DFT results

Formula; Space group; System; Method; Remark; Specific surface energy [J/m2]
cubic Ag3Sn2Ge3P6; #217; (110)-oriented surface, alternate slab termination; r2SCAN meta-GGA; may be polar; 0.8
cubic NbV2In; #225; (210)-oriented surface; DFT (PBEsol); -; 2.4
trigonal sodium nickel oxide (NaNiO2); #152; (11-22)-oriented surface; r2SCAN meta-GGA; may be polar; 0.9
tetragonal LiMnAs; #129; (001)-oriented surface; r2SCAN meta-GGA; -; 0.5
triclinic Fe13Si2; #2; (011)-oriented surface; r2SCAN meta-GGA; -; 2.4
Li3BiO4; P42/mnm; (110) surface; r2SCAN meta-GGA; -; 0.6
trigonal potassium ferrite (KFeO2); #159; (10-10)-oriented surface; r2SCAN meta-GGA; -; 0.5
cubic LiCoCr4S8; #216; (210)-oriented surface; r2SCAN meta-GGA; -; 0.8
CsBaBi; F-43m; (111) surface; r2SCAN+rVV10; may be polar; 0.3
U2IrZn3; P63/mmc; (20-21) surface; r2SCAN meta-GGA; -; 1.5
hexagonal Hg3AsSe4Br; #186; (0001)-oriented surface, alternate slab termination; r2SCAN+rVV10; may be polar; 0.2
orthorhombic cesium dibromoiodide (CsIBr2); #62; (011)-oriented surface; r2SCAN+rVV10; -; 0.2
tetragonal Mo3Mn; #123; (212)-oriented surface; r2SCAN meta-GGA; -; 2.8
monoclinic Mo6Co5Si7; #12; (111)-oriented surface, nonmagnetic calculation; r2SCAN meta-GGA; -; 2.6
FeCoP; Pnma; (101) surface; r2SCAN meta-GGA; -; 1.9
BaGeAs2; I-42d; (102) surface; r2SCAN meta-GGA; -; 0.5